Calculated properties

EAM (force field) gives Fe3CoNi (R3m, #160) (remark: not the ground state; without LO-TO splitting) a top optical phonon of 279 cm-1.
PET-MAD-S 1.6 (machine-learned potential) predicts that BeZnSn2As4 (I-42m, #121) (remark: without LO-TO splitting) has a top optical phonon of 480 cm-1.
DFT (PBEsol) gives La3Rh2AgIn3 (P-62m, #189) (remark: without LO-TO splitting) a top optical phonon of 166 cm-1.
rVV10 gives TaSnS4 (P21/m, #11) (remark: without LO-TO splitting) a top optical phonon of 350 cm-1.
DFT (PBEsol) gives MgZnGa (C2/m, #12) (remark: without LO-TO splitting) a top optical phonon of 230 cm-1.
PET-MAD-S 1.6 (machine-learned potential) gives Mg3Hf2TaN6 (C2/m, #12) (remark: without LO-TO splitting) a top optical phonon of 661 cm-1.
DFT (PBEsol) gives Cs4RhO4 (C2/m, #12) (remark: without LO-TO splitting) a top optical phonon of 635 cm-1.
MACE-MPA-0 (machine-learned potential) gives ZrNb2VN4 (Imm2, #44) (remark: without LO-TO splitting) a top optical phonon of 604 cm-1.
SevenNet-0 (machine-learned potential) predicts that InSeO3F (P21/m, #11) (remark: without LO-TO splitting) has a top optical phonon of 791 cm-1.
DFT (PBEsol) gives Ta4NbGe3 (I4/mcm, #140) (remark: without LO-TO splitting) a top optical phonon of 328 cm-1.
DFT-LDA gives VNi2Zn (P4/mmm, #123) (remark: without LO-TO splitting) a top optical phonon of 313 cm-1.
DFT (PBEsol) gives PdNiIn3 (P-3m1, #164) (remark: without LO-TO splitting) a top optical phonon of 214 cm-1.
DFT (PBEsol) predicts that Ir4CoAl5 (P4/mmm, #123) (remark: without LO-TO splitting) has a top optical phonon of 450 cm-1.
DFT (PBEsol) gives Pd8Zn2As (Immm, #71) (remark: without LO-TO splitting) a top optical phonon of 297 cm-1.
DFT (PBEsol) predicts that Ti3Ni2 (P4/mmm, #123) (remark: without LO-TO splitting) has a top optical phonon of 292 cm-1.
DFT (PBEsol) gives CrCo3 (I4/mmm, #139) (remark: doubtful; without LO-TO splitting) a top optical phonon of 268 cm-1.
DFT (PBEsol) gives Ra2CaSeO6 (Fm-3m, #225) (remark: without LO-TO splitting) a top optical phonon of 671 cm-1.
MEAM (force field) gives FeCoNi2 (P-3m1) (remark: without LO-TO splitting) a top optical phonon of 279 cm-1.
PET-MAD-S 1.6 (machine-learned potential) gives Ru3RhPt2 (P3m1) (remark: without LO-TO splitting) a top optical phonon of 253 cm-1.
MACE-MPA-0+D3(BJ) (machine-learned potential) gives Ba4AsBr5 (Immm, #71) (remark: without LO-TO splitting) a top optical phonon of 139 cm-1.
MACE-MPA-0 (machine-learned potential) gives ScV4Ru5 (P4/mmm, #123) (remark: without LO-TO splitting) a top optical phonon of 295 cm-1.
MACE-MPA-0 (machine-learned potential) predicts that Hf3NbAl2C2 (P3m1, #156) (remark: without LO-TO splitting) has a top optical phonon of 500 cm-1.
SevenNet-l3i5 (machine-learned potential) gives VCr2Mn (F-43m, #216) (remark: without LO-TO splitting) a top optical phonon of 253 cm-1.
PET-OMAD-S (machine-learned potential) gives IrRh2Zn (I4/mmm, #139) (remark: without LO-TO splitting) a top optical phonon of 236 cm-1.
EAM (force field) gives FeCoPt4Ni2 (I4/mmm, #139) (remark: without LO-TO splitting) a top optical phonon of 243 cm-1.
PET-OMat-S (machine-learned potential) gives SrLa3Zn2 (P4/mmm, #123) (remark: without LO-TO splitting) a top optical phonon of 116 cm-1.
MACE-MPA-0 (machine-learned potential) gives YScIr (P-62m, #189) (remark: without LO-TO splitting) a top optical phonon of 248 cm-1.
PET-OMat-S (machine-learned potential) predicts that Nb7Ru (I4/mmm, #139) (remark: without LO-TO splitting) has a top optical phonon of 237 cm-1.
DFT (PBEsol) predicts that Mg2In7 (P-31m, #162) (remark: without LO-TO splitting) has a top optical phonon of 193 cm-1.
DFT (PBEsol) predicts that Pd2Ni2Zn3 (R-3m, #166) (remark: without LO-TO splitting) has a top optical phonon of 233 cm-1.
MACE-MPA-0 (machine-learned potential) gives Cs2SnCl3Br (I4mm, #107) (remark: without LO-TO splitting) a top optical phonon of 158 cm-1.
DFT (PBEsol) predicts that LiVF4 (Cmmm, #65) (remark: without LO-TO splitting) has a top optical phonon of 556 cm-1.